Computed values

PBEsol run on Li2HgPbO4 (I-42m) finished: calculated band gap Eg = 0.22 eV